Simulation summary

According to HSE06, ScGaAl (Pmma) has a formation energy of -0.57 eV per atom.
At the SevenNet-l3i5+D3(BJ) (machine-learned potential) level, ScAl2CNO (R-3m) (-3% uniaxial strain along [11-20]) shows a V/N of 10.9 Å^3/atom.
At the GGA-PBEsol level, Cl5CsMg2 (C2, monoclinic) shows a mean bond length at the Mg site for 4-fold coordination of 2.342 angstrom.
At the r²SCAN level, ScAgAlSn (Pmmm) shows a DOS within ~0.2 eV of E_F of 0.310 states/eV per atom, a Fermi-surface average of v_F of 7.943 10⁵ m/s, a polarization-averaged intraband plasma energy of 5.431 eV and a direction-averaged ρλ of 14.60 10⁻¹⁶ Ω m².
At the BEEF-vdW level, VTaGe4 (C2/m) shows a V/N of 15.7 Å^3/atom.
At the PET-MAD-S 1.6 (machine-learned potential) level, AgCl6CsFrSc (F-43m, cubic) shows a v_L (polycrystal) of 3.433 km s⁻¹, a shear sound speed (polycrystalline) of 1.894 km s⁻¹ and a Debye characteristic temperature from elastic data of 204.9 K.
At the GGA-PBEsol level, BeS2Zn (P-4m2, tetragonal) (+3% biaxial strain in the (001) plane, other dimensions held) (remark: without LO-TO splitting) shows a top zone-centre optical mode of 527 cm^-1.
According to SCAN+rVV10, RbKNaBi (F-43m) has an electron band mass of 0.07 mₑ.